First-principles data

At the ωB97M-V/SMD//B3LYP-D4 level, the second intermediate in the aqueous cleavage of the Si-N bond of SiF3-NHSiH3 (a cluster model of silicon nitride) by HF (1 further explicit water, etchant at 1 mol/L, associative path; at this point: adduct) shows a Si-N Wiberg bond order (bond to the leaving group) of 0.47, an intrinsic atomic orbital charge on the central Si of 2.07 e and an intrinsic atomic orbital charge on the leaving N of -0.96 e.
According to G0W0@ωB97X-D3(BJ)//ωB97X-D3(BJ), gaseous GeMe(CF3) (name: methyl(trifluoromethyl)germanium) (remark: not checked against measurements) has a binding energy of occupied level 11 (counted from the highest, with levels of like energy grouped) of 22.8 eV, a binding energy of occupied level 12 (counted from the highest, with levels of like energy grouped) of 23.0 eV, a binding energy of occupied level 13 (counted from the highest, with levels of like energy grouped) of 37.5 eV and a binding energy of occupied level 14 (counted from the highest, with levels of like energy grouped) of 39.8 eV.
According to CCSD(T)//ωB97X-D3(BJ), the Cl⁻ + SbCl$_2$·py channel in gas-phase DEA to the pyridine adduct SbCl$_3$·py (py: pyridine) (remark: not checked against measurements) has a thermochemical threshold energy at 0 K of -0.06 eV.
According to PBE0-D3(BJ) on r2SCAN+rVV10 geometries, the reaction Si-O + H2 → Si-H + H-O of one molecule with one Si-O bond in a-Si$_4$O$_5$N$_2$ (single typical site: bond length 1.63 Å, Si under attack with 2 O and 2 N neighbors, departing O with 2 Si neighbors and a bond angle of 152°) (remark: a learned potential made the glass) has a calculated gap of the cell at Γ (before the molecule comes) of 5.80 eV, a calculated gap of the cell at Γ (with the molecule beside it, before it reacts) of 5.84 eV and a calculated gap of the cell at Γ (in the product) of 5.74 eV.